Computed values

C15 CaPt₂ (Fd3̄m), Cu dopant on a Pt site (Cu_Pt), 1 in every 16 substituted / GGA-PBE / density of states within about 0.4 eV of the Fermi level 0.594 states/eV per atom
rhombohedral SnGe₃ (R3m), (112̄0) facet, 8.3 Å thick hydrogen-passivated film / r2SCAN+rVV10 / electron affinity 3.55 eV
Ge3SSeTe (P3m1) / AM05 (remark: doubtful: it includes the strain energy of another functional's geometry) / formation energy -0.17 eV/atom
Ta4As3P (C2) / PET-OMat-S (machine-learned potential) / formation energy -0.61 eV/atom